DFT results

With r²SCAN+U+rVV10, we obtain for orthorhombic Ag<sub>3</sub>Cl<sub>8</sub>Mo (C222) a minimum Ag–Cl interatomic distance of 2.45 Å and a minimum Mo–Cl interatomic distance of 2.45 Å.
With r2SCAN meta-GGA, we obtain for orthorhombic ordered Ba<sub>2.5</sub>Sr<sub>1.5</sub>Au (Ibam) a density of states at the Fermi level with spin-orbit coupling of 0.79 per eV per atom.
With HSE06 hybrid DFT, we obtain for Cd2Mn3O8 (C2/m) a highest Mn on-site moment magnitude within atom-centered spheres of 2.68 Bohr magnetons.
With r2SCAN meta-GGA, we obtain for orthorhombic BaF<sub>5</sub>Sc (Immm) a Bader partial charge averaged over Ba sites of 1.76 e, a Bader partial charge averaged over Sc sites of 2.26 e and a Bader partial charge averaged over F sites of -0.80 e.
With r2SCAN meta-GGA, we obtain for monoclinic InMg<sub>3</sub>Pd (C2/m) a minimum Mg–Pd interatomic distance of 2.67 Å and a minimum Pd–In interatomic distance of 2.73 Å.
Calculations on orthorhombic CrGaNiO<sub>4</sub> (Imma) with r²SCAN+U yield a Ni 3d orbital occupancy per atom of 8.2, an occupied Ni 3d band center relative to the valence band maximum of -2.92 eV, a Ga 4s orbital occupancy per atom of 0.5, an occupied Ga 4s band center relative to the valence band maximum of -6.92 eV, a Ga 4p orbital occupancy per atom of 0.8 and an occupied Ga 4p band center relative to the valence band maximum of -4.98 eV.
With r²SCAN+rVV10 shifted to the HSE06 gap, we obtain for C16H36I8N4O4Pb3 (P-1) a static refractive index n(0) of 1.95, a high-frequency relative permittivity of 3.81, a RI at 589 nm of 2.04, a double refraction at long wavelengths of 0.137, a birefringence at 589 nm of 0.168 and an Abbe number V<sub>d</sub> of 15.
With r2SCAN meta-GGA, we obtain for orthorhombic B<sub>4</sub>FeGd (Pbam) a d ln M/d ln V of 0.63 and a bulk modulus of 188 GPa.